Simulation summary

Crystal; Case; Method; Remark; m*_opt (holes) [mₑ]; Unscreened plasma energy ħω_p [eV]
AlP:Cd (F-43m, [Cd] = 1.5×10²¹ cm⁻³, 6.25% of the Al sublattice); neutral dopants arranged periodically, fixed undoped r2SCAN cell, without spin-orbit interaction; LAK on r2SCAN geometries; "the same calculation in HSE06 missed its lab check; the mass is rough, as the band is strongly mixed"; 0.747; 1.68
SiGe (F-43m) at a substitutional Zn doping level of 3.7×10²⁰ cm⁻³ (Ge-site dopant fraction x = 1.56%); ordered alloy phase, periodic dopants in the neutral charge state, undoped r2SCAN lattice vectors, spin-orbit effects omitted; TASK on r2SCAN geometries; "the same calculation in HSE06 missed its lab check; the mass is rough, as the band is strongly mixed"; 0.332; 1.74
BP (F-43m) with Be on 3.12% of the B sites (1.3×10²¹ cm⁻³); periodic array of neutral dopants, at the undoped r2SCAN lattice, no spin-orbit coupling; HSE06 on r2SCAN geometries; this method missed its lab check; 0.419; 2.10